crystal	space group	system	theory	remark	result
reaction Mo(acac)2* + O* → Mo(acac)* + CH3C(O)2CHC(CH3)O* on Mo(321)	-	acac: acetylacetonate	harmonic transition-state theory on rev-vdW-DF2	this method missed its lab check on barriers; a much lower path may exist; only an estimate, as no saddle converged	common logarithm of the rate constant of the forward reaction in s⁻¹ per site, at 200 °C and unit coverages -12.7; common logarithm of the rate constant of the forward reaction in s⁻¹ per site, at 300 °C and unit coverages -8.1; common logarithm of the rate constant of the forward reaction in s⁻¹ per site, at 400 °C and unit coverages -4.8; base-10 logarithm of the per-site reverse rate constant in s⁻¹ at 300 °C and unit coverages -3.0
zinc-blende BP	F-43m	vacancy on P's site, charge +1, no free-carrier scattering	PBEsol (partly with r2SCAN force constants) + T-matrix and Boltzmann transport	the same calculation in r2SCAN missed its lab check on dopants that give free carriers; from a small supercell, whose images affect the defect strongly; a lower structure may have been missed; this charge state may not be the stable one	lattice thermal conductivity κ_L (300 K, 1e17 defects/cm³) 492 W m-1 K-1; lattice thermal conductivity at 300 K for a defect concentration of 1 × 10¹⁸ cm⁻³ 466 W m-1 K-1; k_L (300 K, defect conc. 1e19 cm⁻³) 334 W m-1 K-1; lattice contribution to the thermal conductivity at 300 K with 1 × 10²⁰ defects per cm³ 141 W m-1 K-1; lattice thermal conductivity at 300 K for a defect concentration of 1 × 10²¹ cm⁻³ 45.0 W m-1 K-1
the gas-phase dissociative electron attachment e⁻ + SnEtCl2 → SnCl2 + C2H5⁻	-	-	B2GP-PLYP-D3(BJ)//ωB97X-D3(BJ)	not checked against measurements	0 K thermochemical threshold energy 1.15 eV
Gd,Si-codoped polar orthorhombic (Pca2_1) HfO2 with Gd on 6.25% and Si on 3.12% of the cation sites and compensating vacancies on 1.56% of the O sites	-	0 GPa, one Hf29Gd2SiO63 quasirandom supercell, spatially uniform +P to −P switching, cross-plane oxygen motion through Pbcm	r2SCAN+rVV10	this method missed its lab check; real films switch at far lower fields	E_c (intrinsic, max. path slope, forward) 20.2 MV/cm; theoretical intrinsic coercivity from the steepest slope of the polarization-reversal path, backward 22.6 MV/cm
Hf0.5Zr0.5O2:(La,W) in the polar Pca2₁ phase, on 12.5% and 6.25% of cation sites respectively	-	0 GPa, Hf13Zr13La4W2O64 quasirandom supercell, single configuration	HSE06	not checked against measurements	orientationally averaged ε_∞ 4.54
polar orthorhombic (Pca21) ZrO2 with Sr on 3.12% of the cation sites and compensating vacancies on 1.56% of the O sites	-	clamped to the polar phase's (001) plane at -3% biaxial strain, in its own lowest orientation, one quasi-random Zr31SrO63 cell	HSE06 on r2SCAN+rVV10 geometries	not checked against measurements	total energy relative to the ferroelectric orthorhombic (Pca2_1) film -55.8 meV per formula unit
otherwise H-covered Ge(110)	-	reaction Br* + H* → HBr(g) (recombinative desorption) at two bonded surface atoms (Ge-Br and Ge-H), 1.36 nm² cell	transition-state theory on HSE06-D3(BJ)//r2SCAN+rVV10	r2SCAN+rVV10 missed its lab check on barriers; the products lie above the transition state	log10 of the rate constant in s⁻¹ at 300 °C -4.2; log10 of the rate constant in s⁻¹ at 400 °C -1.6; log10 of the rate constant in s⁻¹ at 500 °C 0.3
anatase-type TiO2 with Zr occupying 1 of the Ti sites in 8 formula units	-	P-42m phase under 0% (101) epitaxial strain, crystallographic axes of ideal anatase	GGA-PBEsol	the same calculation in PBEsol on the r2SCAN+rVV10 structure missed its lab check	electronic dielectric constant along a 6.55; b-axis optical permittivity 6.55; cc component of the high-frequency dielectric tensor ε_∞ 5.94
Ga-Zn-O in the amorphous phase (Ga:Zn at. ratio 1:2)	-	Zn atom (with a share of the trapped electrons; neighbours O at 2.01, 2.04 and 2.08 Å; nearest metal Zn at 2.50 Å; 1.87 Å from the defect) at an O vacancy holding one H (charge -1; as H on metal; the missing O was bonded to 4 Zn; nearest metals Zn at 1.6 Å, Zn at 1.8 Å, Zn at 1.9 Å, Zn at 2.1 Å and Zn at 2.9 Å)	HSE06 on r2SCAN geometries	such values missed their lab check; a learned potential made the glass; it may ionize in a larger cell; metals trap two of the electrons, and in HSE06 such forms are almost never as stable as charge +1	C_Q(⁶⁷Zn) -17.7 MHz; asymmetry parameter η of the electric field gradient tensor 0.87
Br in place of one Al atom in the top plane of the Al-terminated Al3Ti(110) surface	-	Br relaxes off the site	rev-vdW-DF2	-	height of Br relative to the top atomic plane of the clean surface 1.31 Å; off-site displacement of Br 1.99 Å; Br–Al nearest-neighbour distance 2.38 Å; Br–Ti nearest-neighbour distance 2.80 Å; Bader effective charge of Br -0.77 e; largest shift in a host atom's position 0.22 Å
wurtzite GaN	P63mc	Na on Ga's site, charge +1, spin 3/2, about C3v symmetry, nucleus: Ga with 4 N at 1.93 to 1.94 Å, 1.94 Å from the atom with the most spin, mean of 6 alike	DD-PBE0 on HSE06 geometries	-	nuclear quadrupole coupling constant (NQCC) of gallium-69 13.1 MHz; local spin population from Voronoi analysis -0.006 electrons
CaCu5-type LaCu5	-	r2SCAN-optimized geometry	r2SCAN + Boltzmann transport with a constant mean free path	this method missed its lab check; so anisotropic that a polycrystal's value can lie far from the mean	1/(e·abs(mean R_H)) at 295 K 2.17 ×10²² cm⁻³; μ_Hall/ℓ (T = 295 K, MFP ℓ in nm) 2.86 cm² V⁻¹ s⁻¹
anatase TiO2 co-doped with 2 Sc substituting for Ti and 2 interstitial Li per 8 formula units	-	lowest-energy config. found, stress = 0, SG P-1, ideal anatase axes, a ≤ b	GGA-PBEsol	not checked against measurements; functionals give different space groups	length of lattice vector a 3.878 Å; b-axis lattice constant 3.909 Å; c 9.503 Å; volume per f.u. 36.01 Å³; largest deviation of α, β or γ from 90° 0.5 °
few-layer InSe (3 layers, stacking order AbbA-BccB-CaaC)	-	anions in capital letters, lowest plane first, field D/ε0 applied along the stacking axis, positive bottom to top, atoms not allowed to move, steps give the vacuum over the slab relative to that under it, omitting the drop the field alone would produce	r2SCAN+rVV10	not checked against measurements	potential step under an external out-of-plane electric field of -2 V/nm -4324.0 mV; potential step under an external out-of-plane electric field of -1 V/nm -2163.0 mV; potential step under an external out-of-plane electric field of -0.4 V/nm -866.1 mV; potential step under an external out-of-plane electric field of 0 V/nm -1.3 mV; potential step under an external out-of-plane electric field of 0.4 V/nm 863.5 mV; potential step under an external out-of-plane electric field of 1 V/nm 2160.4 mV
gaseous pentamethylcyclopentadiene (C5Me5H)	-	C atom (bonded to 3 H and C; C-C 1.49 Å; the higher in binding energy of 2 such; one of 2 alike), free gas-phase molecule	r2SCAN+rVV10	-	carbon–hydrogen bond length 1.09 Å
α-AlF3(01-12) at its fivefold site	-	reaction Al* + 3 F* + 2 H2(g) → Al vacancy + AlH2F(g) + 2 HF(g) at a top Al atom (originally bonded to 5 F), 1.92 nm² cell	r2SCAN+rVV10	this method missed its lab check on which materials etch	overall energy of reaction per atom etched 9.16 eV